Computed values

According to DFT (PBEsol), the (11-20) face of rhombohedral IrNiSi4 [#166] (3.9 Å film) has a density of states within about 0.2 eV of the Fermi level of 0.437 states/eV per atom. At the BEEF-vdW level, the (11-20) face of trigonal TaMo5 [#164] (8.9 Å film) (remark: doubtful) shows a density of states within about 0.2 eV of the Fermi level of 0.787 states/eV per atom. According to HSE06 hybrid DFT, the (010) surface of Fe3Al2 [Fdd2] (12.3 Å film) (remark: doubtful: the cells may differ in a second way, such as a distortion that only some of them made, so their differences needn't come from the stated change) has a density of states within about 0.2 eV of the Fermi level of 0.277 states/eV per atom, a spin polarisation near the Fermi level of -20.51 % and a largest spin moment on one atom of 2.916 μB. According to DFT (PBEsol), the (001) surface of Nb2O2F3 [C2/c] (8.1 Å film) has a density of states within about 0.2 eV of the Fermi level of 0.388 states/eV per atom. At the r²SCAN+D3(BJ) level, monoclinic In2Sb2Se3Te3 [#12] shows a density of states within about 0.2 eV of the Fermi level of 0.323 states/eV per atom. At the DFT (PBEsol) level, hexagonal Mg2Ga [#194] shows a density of states within about 0.2 eV of the Fermi level of 0.362 states/eV per atom. At the r2SCAN meta-GGA level, the (001) face of tetragonal HfZr4C4N [#139] (11.6 Å film) shows a density of states within about 0.2 eV of the Fermi level of 0.174 states/eV per atom. At the HSE06 hybrid DFT level, tetragonal Ti2Ag [#139] shows a density of states within about 0.2 eV of the Fermi level of 0.378 states/eV per atom and a mean Fermi velocity of 5.372 10⁵ m/s. According to r2SCAN meta-GGA, the (11-20) face of rhombohedral SrCoNi2 [#166] (6.0 Å film) has a density of states within about 0.2 eV of the Fermi level of 0.866 states/eV per atom, a spin polarisation near the Fermi level of -51.93 % and a largest spin moment on one atom of 2.058 μB. According to HSE06 hybrid DFT, the (100) face of tetragonal HfTiCu3 [#129] (4.8 Å film) has a density of states within about 0.2 eV of the Fermi level of 0.681 states/eV per atom. According to r2SCAN meta-GGA, the (001) surface of Ta10Nb [C2/m] (21.3 Å film) has a density of states within about 0.2 eV of the Fermi level of 1.187 states/eV per atom. According to optB88-vdW, the (11-20) face of rhombohedral BaPd2Ge [#166] (13.1 Å film) has a density of states within about 0.2 eV of the Fermi level of 0.535 states/eV per atom. At the PBEsol+SOC level, a (001) surface slab of Y4Ga2N (about 15 Å thick (on the ordered crystal's own axes)) shows a density of states within about 0.2 eV of the Fermi level of 0.513 states/eV per atom. According to mBEEF, the (10-10) face of trigonal AgAl5 [#164] (9.9 Å film) has a density of states within about 0.2 eV of the Fermi level of 0.344 states/eV per atom. At the HSE06 hybrid DFT level, the (110) surface of LaZn4 [Cmcm] (5.3 Å film) (remark: doubtful) shows a density of states within about 0.2 eV of the Fermi level of 0.427 states/eV per atom. According to HSE06 hybrid DFT, the (110) face of orthorhombic BaSr2Pd2 [#36] (13.2 Å film) has a density of states within about 0.2 eV of the Fermi level of 0.418 states/eV per atom. According to DFT-LDA, cubic Mn2CoZn [#216] has a density of states within about 0.2 eV of the Fermi level of 0.817 states/eV per atom, a mean Fermi velocity of 1.518 10⁵ m/s, a spin polarisation near the Fermi level of 27.99 % and a largest spin moment on one atom of 3.171 μB. At the BEEF-vdW level, Sc3RhPd2Ga3 [P-62m] shows a density of states within about 0.2 eV of the Fermi level of 0.679 states/eV per atom. According to DFT-LDA, the (110) face of tetragonal Ti3Cu [#123] (8.1 Å film) has a density of states within about 0.2 eV of the Fermi level of 1.516 states/eV per atom. According to r²SCAN-L, tetragonal Mg2ScZn [#99] has a density of states within about 0.2 eV of the Fermi level of 0.787 states/eV per atom and a mean Fermi velocity of 3.920 10⁵ m/s. According to DFT (PBEsol), tetragonal SrInN [#129] has a density of states within about 0.2 eV of the Fermi level of 0.172 states/eV per atom. According to HISS, the (101) face of tetragonal Ta5Mo4Pt [#123] (12.6 Å film) (remark: doubtful: the cells may differ in a second way, such as a distortion that only some of them made, so their differences needn't come from the stated change) has a density of states within about 0.2 eV of the Fermi level of 0.487 states/eV per atom. According to SOGGA, the (110) surface of LaYAg2 [Fm-3m] (13.0 Å film) has a density of states within about 0.2 eV of the Fermi level of 1.041 states/eV per atom. According to DFT (PBEsol), a (110) surface slab of TiTaWAl (about 12 Å thick, with Cu for the outermost Al) has a density of states within about 0.2 eV of the Fermi level of 0.739 states/eV per atom.